DFT results

r²SCAN run on Li2CuSn [F-43m] finished: bulk modulus B0 = 57 GPa